Simulation summary

EtOH adsorbed on GaN(0001), with H on three in four of the top Ga atoms, non-dissociative adsorption, θ = 0.95 nm⁻²
functional: HSE06-D3//r2SCAN+rVV10
remark: not checked against measurements; the slab has an unscreened polarization field
adsorption energy (negative if bound): -1.60 eV